DFT results

An O atom (bonded to 3 In at 2.03 to 2.08 Å) in amorphous mixed oxide of indium, gallium and zinc in the atomic proportions 2:1:3 (defect-free, melt-quenched sample 4) was studied in HSE06 on r²SCAN geometries (remark: such values missed their lab check; a learned potential made the glass), where its electric quadrupole coupling constant C_Q of the O-17 nucleus equals 4.94 MHz.
An O atom (bonded to 3 In and 1 Ga; 3.51 Å from the defect) at an O vacancy with one H 4.4 Å away (charge +1; as H on metal; the missing O was bonded to 1 In and 2 Ga; the metals nearest to the vacant site are Ga at 2.1 Å, Ga at 2.5 Å, In at 2.7 Å, In at 3.1 Å and Ga at 3.2 Å) in amorphous ternary oxide containing indium and gallium in a mole ratio of 2 to 1 was studied in DFT-r2SCAN (remark: such values missed their lab check; a learned potential made the glass), where its electric quadrupole coupling constant C_Q of the O-17 nucleus equals 3.27 MHz and its quadrupolar asymmetry equals 0.60.
An O atom (bonded to 2 In and 2 Ga; 3.35 Å from the defect) at an O vacancy holding one H (charge -1; as H on metal; the missing O was bonded to 1 In and 2 Ga; nearest metals Ga at 1.7 Å, In at 1.8 Å, Ga at 2.2 Å, Ga at 3.2 Å and Ga at 3.3 Å) in amorphous ternary oxide containing indium and gallium in a mole ratio of 1 to 5 was studied in HSE06 on r²SCAN geometries (remark: such values missed their lab check; a learned potential made the glass; metals trap two of the electrons, and in HSE06 such forms are almost never as stable as charge +1), where its electric quadrupole coupling constant C_Q of the O-17 nucleus equals -1.63 MHz.
An O atom (bonded to 2 In, 1 Ga and 1 Zn; to 1 In, 1 Ga and 1 Zn without the defect; 3.73 Å from the defect) at interstitial H (charge -1; as a hydroxyl; nearest metals In at 2.5 Å, Zn at 2.6 Å, In at 2.7 Å, In at 2.7 Å and Zn at 2.8 Å) in amorphous mixed oxide of indium, gallium and zinc in the atomic proportions 1:2:1 was studied in DFT-r2SCAN (remark: such values missed their lab check; a learned potential made the glass; it may ionize in a larger cell; metals trap two of the electrons, and in HSE06 such forms are almost never as stable as charge +1; includes a lasting rearrangement of the glass), where its electric quadrupole coupling constant C_Q of the O-17 nucleus equals 3.57 MHz and its quadrupolar asymmetry equals 0.83.
An O atom (bonded to 3 In and 1 Ga; 2.79 Å from the defect) at an O vacancy (charge 0; the missing O was bonded to 2 In and 1 Ga; nearest metals In at 1.4 Å, In at 2.3 Å, Ga at 2.4 Å, In at 3.1 Å and Zn at 3.2 Å) in a-InGaZnO4 obtained at a quenching rate of 3 K ps⁻¹ was studied in HSE06 on r²SCAN geometries (remark: such values missed their lab check; a learned potential made the glass), where its electric quadrupole coupling constant C_Q of the O-17 nucleus equals 4.21 MHz.
An O atom (bonded to 2 In and 2 Zn; 3.19 Å from the defect) at an O vacancy (charge 0; the missing O was bonded to 2 In and 1 Zn; nearest metals Zn at 1.7 Å, In at 2.1 Å, In at 2.5 Å, Zn at 2.7 Å and In at 3.0 Å) in amorphous ternary oxide containing indium and zinc in a mole ratio of 5 to 1 was studied in DFT-r2SCAN (remark: such values missed their lab check; a learned potential made the glass; it may ionize in a larger cell), where its electric quadrupole coupling constant C_Q of the O-17 nucleus equals -3.12 MHz and its quadrupolar asymmetry equals 0.56.
Within LAK on r²SCAN geometries, an O atom (bonded to 2 In and 1 Ga; 3.94 Å from the defect) at an O vacancy (charge +2; the missing O was bonded to 4 In; nearest metals In at 2.2 Å, In at 2.4 Å, In at 2.5 Å, In at 2.7 Å and In at 3.6 Å) in amorphous mixed oxide of indium, gallium and zinc in the atomic proportions 4:1:1 (remark: such values missed their lab check; a learned potential made the glass) is found to have an electric quadrupole coupling constant C_Q of the O-17 nucleus of 5.36 MHz.
Within LAK on r²SCAN geometries, an O atom (bonded to 1 In and 3 Zn; 3.23 Å from the defect) at an O vacancy holding one H (charge +1; as H on metal; the missing O was bonded to 4 Zn; nearest metals Zn at 1.9 Å, Zn at 2.0 Å, Zn at 2.2 Å, Zn at 2.3 Å and Zn at 2.7 Å) in amorphous ternary oxide containing indium and zinc in a mole ratio of 1 to 5 (remark: such values missed their lab check; a learned potential made the glass) is found to have an electric quadrupole coupling constant C_Q of the O-17 nucleus of 2.04 MHz.
Within HSE06 on r²SCAN geometries, an O atom (bonded to 1 In and 3 Zn; 3.91 Å from the defect) at interstitial H (charge -1; as a hydroxyl; nearest metals Zn at 2.4 Å, Zn at 2.5 Å, Zn at 2.6 Å, Zn at 2.7 Å and In at 2.8 Å) in amorphous mixed oxide of indium, gallium and zinc in the atomic proportions 1:1:2 (remark: such values missed their lab check; a learned potential made the glass; it may ionize in a larger cell; metals trap two of the electrons, and in HSE06 such forms are almost never as stable as charge +1) is found to have an electric quadrupole coupling constant C_Q of the O-17 nucleus of 4.27 MHz.
Within LAK on r²SCAN geometries, an O atom (neighbours Ga at 1.80 Å (which has 4 O), Ga at 1.84 Å (3 O); 2.34 Å from the defect) at an O vacancy (charge 0; the missing O was bonded to 3 Ga; nearest metals Ga at 1.2 Å, Ga at 1.7 Å, Ga at 2.6 Å, Ga at 3.1 Å and Ga at 3.1 Å) in amorphous ternary oxide containing gallium and zinc in a mole ratio of 5 to 1 (remark: such values missed their lab check; a learned potential made the glass; includes a lasting rearrangement of the glass) is found to have an electric quadrupole coupling constant C_Q of the O-17 nucleus of 4.98 MHz and a quadrupolar asymmetry of 0.79.
An O atom (bonded to 1 Ga and 3 Zn; 2.94 Å from the defect) at interstitial H (charge -1; as H on metal; nearest metals Ga at 1.6 Å, Ga at 2.7 Å, Zn at 3.0 Å, Zn at 3.0 Å and Ga at 3.1 Å) in amorphous Ga-Zn oxide (Ga:Zn = 2:1) was studied in LAK on r²SCAN geometries (remark: such values missed their lab check; a learned potential made the glass; usually not the lowest form at this charge), where its electric quadrupole coupling constant C_Q of the O-17 nucleus equals 2.51 MHz.
Within LAK on r²SCAN geometries, an O atom (bonded to 1 In and 2 Ga; 2.48 Å from the defect) at an O vacancy holding one H (charge -1; as H on metal; the missing O was bonded to 3 In and 1 Ga; nearest metals In at 1.9 Å, In at 2.0 Å, Ga at 2.1 Å, In at 2.7 Å and Ga at 3.7 Å) in amorphous ternary oxide containing indium and gallium in a mole ratio of 3 to 1 (remark: such values missed their lab check; a learned potential made the glass; it may ionize in a larger cell; metals trap two of the electrons, and in HSE06 such forms are almost never as stable as charge +1) is found to have an electric quadrupole coupling constant C_Q of the O-17 nucleus of 4.88 MHz.
An O atom (bonded to 3 Ga; 2.90 Å from the defect) at an O vacancy holding two H (charge +2; as one H on metal and a hydroxyl; the missing O was bonded to 3 Ga; nearest metals Ga at 2.0 Å, Ga at 2.1 Å, Ga at 2.3 Å, Ga at 2.8 Å and Ga at 3.1 Å) in amorphous ternary oxide containing indium and gallium in a mole ratio of 1 to 2 was studied in LAK on r²SCAN geometries (remark: such values missed their lab check; a learned potential made the glass), where its electric quadrupole coupling constant C_Q of the O-17 nucleus equals 4.03 MHz.
An O atom (bonded to 1 In, 1 Ga and 1 Zn; 3.72 Å from the defect) at interstitial H (charge -1; as a hydroxyl; nearest metals In at 2.4 Å, In at 2.7 Å, In at 2.8 Å, Ga at 2.9 Å and In at 3.4 Å) in amorphous In-Ga-Zn oxide (In:Ga:Zn = 10:1:1) was studied in DFT-r2SCAN (remark: such values missed their lab check; a learned potential made the glass; the structure isn't a minimum in HSE06; it may ionize in a larger cell; metals trap two of the electrons, and in HSE06 such forms are almost never as stable as charge +1; includes a lasting rearrangement of the glass), where its electric quadrupole coupling constant C_Q of the O-17 nucleus equals 4.92 MHz and its quadrupolar asymmetry equals 0.51.
An O atom (bonded to 1 In and 3 Zn; 2.53 Å from the defect) at an O vacancy (charge +2; the missing O was bonded to 1 In and 3 Zn; nearest metals Zn at 2.2 Å, Zn at 2.2 Å, Zn at 2.3 Å, In at 2.4 Å and Zn at 3.0 Å) in amorphous mixed oxide of indium, gallium and zinc in the atomic proportions 1:3:6 was studied in HSE06 on r²SCAN geometries (remark: such values missed their lab check; a learned potential made the glass; includes a lasting rearrangement of the glass), where its electric quadrupole coupling constant C_Q of the O-17 nucleus equals -1.63 MHz.
Within HSE06 on r²SCAN geometries, an O atom (neighbours Ga at 1.93 Å (which has 5 O), Zn at 2.02 Å (5 O), Ga at 2.05 Å (5 O), In at 2.20 Å (5 O); 2.44 Å from the defect) at interstitial H (charge -1; as H on metal; nearest metals Zn at 1.8 Å, Ga at 1.8 Å, Zn at 2.2 Å, Zn at 2.5 Å and Zn at 2.7 Å) in amorphous In-Ga-Zn oxide (In:Ga:Zn = 1:1:4) (remark: such values missed their lab check; a learned potential made the glass; usually not the lowest form at this charge) is found to have an electric quadrupole coupling constant C_Q of the O-17 nucleus of 3.04 MHz and a quadrupolar asymmetry of 0.34.